Computed values

SCAN gives a (10-10)-oriented surface of BrCa<sub>2</sub>H<sub>3</sub> (P-3m1) (10.0-Å-thick slab) an ionization potential of 3.54 eV.
DFT-r2SCAN predicts that a (100)-oriented surface of AgRh<sub>2</sub>Sn<sub>2</sub> (P4/mbm) (11.3-Å-thick slab) has an average nearest-neighbour interatomic distance of 2.712 Å, a geometric slab thickness excluding atomic radii of 9.842 Å and a shortest interatomic contact of 2.634 Å.